First-principles data

chalcopyrite ZnSnAs2 (I-42d) | r2SCAN+rVV10 | compliances at 0 K (S11 + S12): 10.5 1/TPa | compliances at 0 K (S13): -5.24 1/TPa | compliances at 0 K (S33): 15.6 1/TPa
melilite-type Ba2ZnGe2OS6 | r2SCAN | compliances at 0 K (S11 + S12): 11.2 1/TPa | compliances at 0 K (S13): -4.35 1/TPa | compliances at 0 K (S33): 17.3 1/TPa
Ti5Al2C3 (No. 166) | r2SCAN | compliances at 0 K (S11 + S12): 2.56 1/TPa | compliances at 0 K (S13): -0.55 1/TPa | compliances at 0 K (S33): 3.58 1/TPa
anti-CdI2-type Ta2C | r2SCAN | compliances at 0 K (S11 + S12): 1.73 1/TPa | compliances at 0 K (S13): -0.48 1/TPa | compliances at 0 K (S33): 2.17 1/TPa